When CdHgZn3Te5 in Cm (+1% uniaxial strain along [001]) is calculated with HSE06@PBE, the calculated minimum vertical band gap is 1.418 eV. We ran HSE06@PBE on a sheet of InTe (on the lattice of InSe) and found that its calculated minimum vertical band gap is 2.515 eV.